DFT results

According to r²SCAN+U, F6LiNi2 (R3) (remark: the magnetic order is undecided) has a largest atomic magnetic moment of 1.46 μB, a saturation magnetization of 0.36 T, an absolute DOS spin polarization at EF of 100 % and an energetic preference for ferromagnetism over the lowest-lying alternative ordering of 3 meV per magnetic atom.